According to r²SCAN+rVV10, the band of the O-H stretch of OH bonded to Si (one mode per cell) at the reacting site after the step O-HfCl3* + iPrOH → O-HfCl2(OiPr)* + HCl (earlier: HfCl4 binds at O-H and loses Cl as HCl) on Q³ α-cristobalite SiO₂(101) surface (4.9 SiOH nm⁻²) (1.6 nm² cell) (remark: the product may have lower forms) has a mean length of the stretching bonds of 0.962 Å and a Cartesian force constant between the bond's two atoms (along the bond) of 49.7 eV/Å².